formula, space group, theory, result
La2RhGa2, C2/m, r2SCAN, Rh-site Vzz 1.50 ×10²¹ V/m²; EFG asymmetry (Rh) 0.71
La2PdPtZn4, Amm2, r2SCAN, Pd-site Vzz 16.6 ×10²¹ V/m²; EFG asymmetry (Pd) 0.15; unsigned quadrupole coupling constant (QCC) of Pd 265 MHz; Pd NQR frequency ν_NQR (highest line) 79.2 MHz
cubic perovskite KCdF3, -, r2SCAN, K-site Vzz 0.00 ×10²¹ V/m²; Cd-site Vzz 0.00 ×10²¹ V/m²; F-site Vzz 7.36 ×10²¹ V/m²; EFG asymmetry (F) 0.00
TaV5Mo2, I4/mmm, r2SCAN, Ta-site Vzz 1.53 ×10²¹ V/m²; EFG asymmetry (Ta) 0.00; unsigned quadrupole coupling constant (QCC) of Ta 117 MHz; Ta NQR frequency ν_NQR (highest line) 25.2 MHz; Mo-site Vzz 1.27 ×10²¹ V/m²; EFG asymmetry (Mo) 0.93
K4PoO4, P-1, r2SCAN, Po-site Vzz -46.7 ×10²¹ V/m²; EFG asymmetry (Po) 0.02
Ca4Mg[B4O6(OH)6](CO3)2, C2/m, r²SCAN+rVV10, Ca-site Vzz -2.15 ×10²¹ V/m²; EFG asymmetry (Ca) 0.82; unsigned quadrupole coupling constant (QCC) of Ca 2.12 MHz; Ca NQR frequency ν_NQR (highest line) 0.423 MHz; Mg-site Vzz 2.16 ×10²¹ V/m²; EFG asymmetry (Mg) 0.85
Ba6Sb2AsSe, P21/c, r²SCAN+rVV10, Sb-site Vzz -5.96 ×10²¹ V/m²; EFG asymmetry (Sb) 0.91; unsigned quadrupole coupling constant (QCC) of Sb 78.2 MHz; Sb NQR frequency ν_NQR (highest line) 21.0 MHz; As-site Vzz 4.15 ×10²¹ V/m²; EFG asymmetry (As) 0.73
LaPt2Al2, I4/mmm, r2SCAN, La-site Vzz 11.2 ×10²¹ V/m²; EFG asymmetry (La) 0.00; unsigned quadrupole coupling constant (QCC) of La 55.7 MHz; La NQR frequency ν_NQR (highest line) 11.9 MHz; Al-site Vzz -0.68 ×10²¹ V/m²; EFG asymmetry (Al) 0.00
Tl2Ba2CaCu2O8, I4/mmm, r²SCAN+U, Tl-site Vzz -73.5 ×10²¹ V/m²; EFG asymmetry (Tl) 0.00; Ba-site Vzz -0.94 ×10²¹ V/m²; EFG asymmetry (Ba) 0.00; unsigned quadrupole coupling constant (QCC) of Ba 5.36 MHz; Ba NQR frequency ν_NQR (highest line) 2.68 MHz
Sr3CuSn3, C2/m, r2SCAN, Cu-site Vzz 2.06 ×10²¹ V/m²; EFG asymmetry (Cu) 0.44; unsigned quadrupole coupling constant (QCC) of Cu 10.9 MHz; Cu NQR frequency ν_NQR (highest line) 5.64 MHz
Mn2TiF8, C2/m, r²SCAN+U, Mn-site Vzz -3.70 ×10²¹ V/m²; EFG asymmetry (Mn) 0.20; unsigned quadrupole coupling constant (QCC) of Mn 29.5 MHz; Mn NQR frequency ν_NQR (highest line) 8.78 MHz; Ti-site Vzz -2.85 ×10²¹ V/m²; EFG asymmetry (Ti) 0.30
Fr2KMn2F7, I4/mmm, r²SCAN+U, Mn-site Vzz -2.29 ×10²¹ V/m²; EFG asymmetry (Mn) 0.00; unsigned quadrupole coupling constant (QCC) of Mn 18.2 MHz; Mn NQR frequency ν_NQR (highest line) 5.47 MHz
Sr3Ta2VO9, P-3m1, r²SCAN+U, Ta-site Vzz 2.18 ×10²¹ V/m²; EFG asymmetry (Ta) 0.04; unsigned quadrupole coupling constant (QCC) of Ta 167 MHz; Ta NQR frequency ν_NQR (highest line) 35.8 MHz; V-site Vzz 0.127 ×10²¹ V/m²; EFG asymmetry (V) 0.55
SrAg2Se2, R-3m, r2SCAN, Ag-site Vzz 7.43 ×10²¹ V/m²; EFG asymmetry (Ag) 0.00; Sr-site Vzz 0.75 ×10²¹ V/m²; EFG asymmetry (Sr) 0.00; unsigned quadrupole coupling constant (QCC) of Sr 5.55 MHz; Sr NQR frequency ν_NQR (highest line) 0.925 MHz
Sr3SnSe4, Pmm2, r²SCAN+rVV10, Sn-site Vzz 5.84 ×10²¹ V/m²; EFG asymmetry (Sn) 0.35
CrSnSbO6, P42nm, r²SCAN+U, Cr-site Vzz 1.29 ×10²¹ V/m²; EFG asymmetry (Cr) 0.38; unsigned quadrupole coupling constant (QCC) of Cr 4.70 MHz; Cr NQR frequency ν_NQR (highest line) 2.41 MHz; Sn-site Vzz 5.31 ×10²¹ V/m²; EFG asymmetry (Sn) 0.79
Rb2CdSiS4, Fddd, r²SCAN+rVV10, Rb-site Vzz 5.31 ×10²¹ V/m²; EFG asymmetry (Rb) 0.49; unsigned quadrupole coupling constant (QCC) of Rb 17.1 MHz; Rb NQR frequency ν_NQR (highest line) 8.90 MHz; Cd-site Vzz -6.60 ×10²¹ V/m²; EFG asymmetry (Cd) 0.33
TlAg2PO4, I222, r2SCAN, Tl-site Vzz -7.17 ×10²¹ V/m²; EFG asymmetry (Tl) 0.35; Ag-site Vzz 8.16 ×10²¹ V/m²; EFG asymmetry (Ag) 0.72; P-site Vzz -0.155 ×10²¹ V/m²; EFG asymmetry (P) 0.66
Zr3Co2NiAl3, P-62m, r2SCAN, Al-site Vzz 1.00 ×10²¹ V/m²; EFG asymmetry (Al) 0.26; unsigned quadrupole coupling constant (QCC) of Al 3.56 MHz; Al NQR frequency ν_NQR (highest line) 1.06 MHz
BaGaF5, C2/c, r2SCAN, Ba-site Vzz 2.69 ×10²¹ V/m²; EFG asymmetry (Ba) 0.76; unsigned quadrupole coupling constant (QCC) of Ba 15.4 MHz; Ba NQR frequency ν_NQR (highest line) 8.39 MHz; Ga-site Vzz 9.50 ×10²¹ V/m²; EFG asymmetry (Ga) 0.76
SrCoAsO6, P312, r²SCAN+U, O-site Vzz -9.61 ×10²¹ V/m²; EFG asymmetry (O) 0.93; unsigned quadrupole coupling constant (QCC) of O 5.95 MHz; O NQR frequency ν_NQR (highest line) 1.59 MHz
Ag2ZnAl, P4/mmm, r2SCAN, Ag-site Vzz 0.38 ×10²¹ V/m²; EFG asymmetry (Ag) 0.03; Zn-site Vzz -0.49 ×10²¹ V/m²; EFG asymmetry (Zn) 0.00; unsigned quadrupole coupling constant (QCC) of Zn 1.45 MHz; Zn NQR frequency ν_NQR (highest line) 0.436 MHz
Pb2LaF11, Ibam, r2SCAN, Pb-site Vzz 11.7 ×10²¹ V/m²; EFG asymmetry (Pb) 0.72; La-site Vzz 8.75 ×10²¹ V/m²; EFG asymmetry (La) 0.40; unsigned quadrupole coupling constant (QCC) of La 43.6 MHz; La NQR frequency ν_NQR (highest line) 9.19 MHz
Cs2CdSnCl6, Fm-3m, r²SCAN+rVV10, Cs-site Vzz 0.00 ×10²¹ V/m²; Cd-site Vzz 0.00 ×10²¹ V/m²; Sn-site Vzz 0.00 ×10²¹ V/m²; Cl-site Vzz 10.8 ×10²¹ V/m²; EFG asymmetry (Cl) 0.00; unsigned quadrupole coupling constant (QCC) of Cl 21.3 MHz